Calculated properties

Within GGA-PBE, a free-standing 2D crystal of Hf$_{3}$NbS$_{8}$ (remark: doubtful: the cell and its end members may not have kept one structure) is found to have a mixing enthalpy ΔH$_{mix}$ with respect to HfS$_{2}$ and NbS$_{2}$ in the same 2D structure of 41.95 meV atom⁻¹.